[DFT-PBEsol] (101) surface of α-cristobalite SiO₂ with 4.9 Q³ silanols/nm², band of the bend of OH bonded to Si (the 2nd highest in wavenumber of 6 such; one mode per cell) at the reacting site before the step Si-O-H* + HfCl4 → Si-O-HfCl3* + HCl (earlier: SiCl4 binds at O-H and loses Cl as HCl, then H2O replaces the grafted group's Cl with OH, releasing HCl (three times)), slab model with a cell area of 1.6 nm² (remark: not checked against measurements; rough, from few k-points): infrared intensity (per cell, summed over both in-plane directions) = 270 km/mol